Simulation summary

We ran PBE0-D3(BJ)/SMD//B3LYP-D4 on the Si-Si bond of the silicon cluster model SiH₃-SiH₃ undergoing oxidation by H₂O₂ in aqueous solution (1 further explicit water, etchant at 1 mol/L, one-step oxidation) (remark: this method missed its lab check; the change with temperature is unreliable) and found that its decadic logarithm of the Eyring–Polanyi rate per bond in s⁻¹ at 80 °C with etchant at 1 mol dm⁻³ is -7.8.